Computed values

We ran HSE06+D3(BJ) on C6H14Cl2N2O2Zn in P-1 and found that its theoretical smallest direct gap is 5.750 eV.